Task: estimate the r2SCAN+rVV10 result for InBi$_{2}$Te$_{3}$ [C2/m].
Answer: density 5.85 g/cm³, energy above competing phases 109 meV/atom and cohesive energy 2.73 eV/atom